Simulation summary

α-CrO4Sr2; r2SCAN+U; formation energy: -2.79 eV atom⁻¹
Ba4Mn3O9 in P-6m2; r2SCAN+U; formation energy: -2.55 eV atom⁻¹
Mg4PbPd2Pr in I4/mmm; r2SCAN; formation energy: -0.51 eV atom⁻¹
O6RuScSr2 in Fm-3m; r2SCAN; formation energy: -2.77 eV atom⁻¹
Ag7NiO2 in R-3m; r2SCAN; formation energy: -0.31 eV atom⁻¹
NaBa2GdTe4 in I-42d; r2SCAN+rVV10; formation energy: -1.61 eV atom⁻¹
Mn4As2Te in R3m; r2SCAN+rVV10; formation energy: -0.41 eV atom⁻¹
Pd3S4Tl2 in Fddd; r2SCAN; formation energy: -0.46 eV atom⁻¹
zinc-blende BePo in F-43m; HSE06; formation energy: -0.18 eV atom⁻¹
MnTe in P4/nmm; r2SCAN; formation energy: -0.61 eV atom⁻¹ [measured: MnTe (NiAs type, P63/mmc): formation enthalpy = -111.3 kJ/mol]
Ca2Ir5B4 in Fmmm; PBE; formation energy: -0.62 eV atom⁻¹
CsAg in Pm-3m; r2SCAN+rVV10; formation energy: 0.14 eV atom⁻¹
As2Te3 in C2; rev-vdW-DF2; formation energy: 0.05 eV atom⁻¹ [measured: As2Te3 (monoclinic, C2/m): formation enthalpy = -37.7 kJ/mol (298.15 K)]
Be3HfNi2 in P6/mmm, non-spin-polarized; r2SCAN; formation energy: -0.45 eV atom⁻¹
KMg(CO3)(HCO3)·H2O in P1; PBE0; formation energy: -1.62 eV atom⁻¹
Na2PbSiO5 in P4/nmm; r2SCAN; formation energy: -2.02 eV atom⁻¹
Cl4H2O2 in P2_1/c; r2SCAN+D4; formation energy: -0.36 eV atom⁻¹
O3SeZn in Pnma; HSE06; formation energy: -1.05 eV atom⁻¹ [measured: O3SeZn (α): formation enthalpy = -636.8 kJ/mol (298 K, approximate, derived from dissolution enthalpy, acid solution calorimetry)]
Cu3NaTe2 in R-3m; r2SCAN+D3; formation energy: -0.28 eV atom⁻¹
Cl14Ge2LaLu in P3; HSEsol; formation energy: -1.68 eV atom⁻¹
elpasolite Cs2NaScF6 in Fm-3m; r2SCAN+rVV10; formation energy: -3.64 eV atom⁻¹
Cu2AlBS4 in I-4; r2SCAN+rVV10; formation energy: -0.70 eV atom⁻¹
Tb2AuCd in P4/mmm; r2SCAN; formation energy: -0.67 eV atom⁻¹
NaLiCl2 in P4/nmm; r2SCAN0; formation energy: -2.04 eV atom⁻¹
B2 InY; r2SCAN; formation energy: -0.60 eV atom⁻¹
cubic CaO6Sr2W; r2SCAN; formation energy: -2.99 eV atom⁻¹
Co4Zn in P4_12_12; r2SCAN; formation energy: 0.05 eV atom⁻¹
Li3P in R3m; LAK; formation energy: -0.73 eV atom⁻¹
Cs2NiI4 in P21/m; r2SCAN+rVV10; formation energy: -1.15 eV atom⁻¹
Sb2SrZn in Pnma; r2SCAN; formation energy: -0.69 eV atom⁻¹
BaGeF6 in Fm-3m; PBE; formation energy: -3.05 eV atom⁻¹
GeHLaNi in I4_1md; PBE; formation energy: -0.61 eV atom⁻¹